Calculated properties

We ran r²SCAN+rVV10 on KRh2As2 (space group I4/mmm) and found that its transport spin polarization (negative if minority spins dominate) is 0.0 %, its root mean square Fermi velocity is 5.80 10⁵ m/s, its smallest principal plasma frequency is 1.57 eV, its ρλ product is 24.6 10⁻¹⁶ Ω m², its ρ × λ (best axis) is 17.6 10⁻¹⁶ Ω m² and its ρλ along the worst axis is 117.1 10⁻¹⁶ Ω m². We ran a learned potential, which relaxed it where DFT didn't on Tc4Ge (space group P-3m1) and found that its MLFF-relaxed volume is 14.32 Å³ per atom, its MLFF formation energy at the MLFF-optimized geometry is 0.009 eV per atom and its energy above the hull after geometry optimization with a machine-learning force field alone is 113 meV per atom. We ran PBEsol, harmonic on PoTe (space group #225) and found that its lowest Γ-point optical phonon frequency (PBEsol, negative if imaginary) is 130 1/cm, its highest zone-centre vibrational frequency in PBEsol neglecting LO–TO splitting is 130 1/cm, its lowest phonon frequency at cell-doubling q-points (PBEsol, negative if imaginary) is 38 1/cm, its largest imaginary phonon frequency from PBEsol (shown as negative, 0 if none) is 0 1/cm, its highest phonon frequency calculated with PBEsol is 130 1/cm and its average phonon frequency (PBEsol) is 69 1/cm. We ran r2SCAN on HgAs₂O₆ (space group #162) (remark: without LO-TO splitting) and found that its highest phonon wavenumber at q = 0 (without LO–TO splitting) is 736 1/cm. We ran PBEsol on Zr₄P₃Te₂ (space group #166) and found that its magnetic moment per atom is 0.0 Bohr magnetons per atom. We ran r²SCAN+rVV10 on ZrP₂ (space group #62) and found that its magnetic moment per atom is 0.0 Bohr magnetons per atom. When CaRh₂P₂ (space group #139) (wavelength: 800, thickness: 10) is calculated with PBEsol, for the best-conducting or the mean polarisation, the energy ħω_pl of the lowest plasma resonance (highest-conductivity or mean polarisation) is 16.63 eV. When LuAlF₆ (space group #12) is calculated with r2SCAN, the calculated density is 4.49 g/cc, the E_compound − E_competing phases is 29 meV per atom and the energy of cohesion is 5.75 eV per atom. When RbBO₂ (space group #227) is calculated with PBEsol, the high-frequency dielectric constant ε_∞ is 3.42, the lowest zone-centre optical mode frequency is 146 1/cm, the ω_max(Γ) with LO–TO splitting is 991 1/cm and the negative-permittivity bandwidth in the 770–1250 cm⁻¹ range is 138 1/cm. When Dy₂OS₂ (space group #14) is calculated with r2SCAN, the κ_L along the highest-κ direction at 300 K (r2SCAN, BTE) is 4.31 W m⁻¹ K⁻¹, the Λ_50 at 300 K (phonon BTE, r2SCAN) is 45.1 nm, the mean κ_lat at 300 K with no phonon–isotope scattering (r2SCAN phonon BTE) is 3.76 W m⁻¹ K⁻¹ and the four-phonon (4ph) share of scattering among the phonons responsible for heat transport at 300 K from the Peierls–Boltzmann equation in r2SCAN is 5 %. When RbCl₅ (space group #139) is calculated with r²SCAN+rVV10, the magnetic moment per atom is 0.0 Bohr magnetons per atom. When Sr₂FeRuO₄ (space group #139) is calculated with r²SCAN, averaged at 300 K, the mean hole effective mass m_h* is 0.554 m_e.